1. monoclinic Ba2GeSe4 (space group P2_1/m), +2% biaxial strain in the (100) plane: DFT (PBEsol) hole mass (harmonic mean over directions) 0.390 m_e, energy relative to the unstrained cell 3.132 meV/atom, mean in-plane stress, positive in tension 0.850 GPa
2. tetragonal O5PbSr4 (space group I4/mmm): TASK hole mass (harmonic mean over directions) 0.352 m_e